Within HSE06 on r2SCAN geometries, an O atom (neighbours Ga at 1.82 Å (which has 5 O), Ga at 1.92 Å (4 O), Zn at 1.97 Å (4 O); 2.48 Å from the defect) at interstitial H (charge -1; as H on metal; nearest metals Ga at 1.6 Å, In at 2.0 Å, Ga at 2.9 Å, Ga at 3.1 Å and Ga at 3.1 Å) in low-density amorphous InGaZnO$_4$ (5.24 g/cm³) (remark: such values missed their lab check; a learned potential made the glass; usually not the lowest form at this charge; the sign means little, as η is near 1) is found to have a quadrupole coupling C_Q of ¹⁷O of 5.53 MHz and a field-gradient asymmetry η of 0.92.